Simulation summary

formula & symmetry & case & functional & remark & result \\
\hline
α-Al2O3 & R-3c & interstitial O, charge +1, spin 1/2, about C1 symmetry, nucleus: Al with 6 O at 1.81 to 1.98 Å, 2.44 Å from the atom with the most spin & DFT-HSE06 & - & quadrupole coupling eQVzz/h of ²⁷Al 3.18 MHz; field-gradient asymmetry η 0.47; net spin on the atom (in its Voronoi cell) 0.002 electrons; net s spin on the atom (in its PAW sphere) 0.001 electrons; net p spin on the atom (in its PAW sphere) 0.001 electrons; net d spin on the atom (in its PAW sphere) 0.001 electrons \\
w-aluminum nitride & - & vacancy–hydrogen defect pair (V_Al–H_i), charge +1, spin 3/2, about Cs symmetry, nucleus: Al with 4 N at 1.87 to 1.89 Å, 1.89 Å from the atom with the most spin, mean of 2 alike & r2SCAN on HSE06 geometries & a state with opposed spins is lower; the ground state is unsure & quadrupole coupling eQVzz/h of ²⁷Al 4.00 MHz; net spin on the atom (in its Voronoi cell) -0.002 electrons \\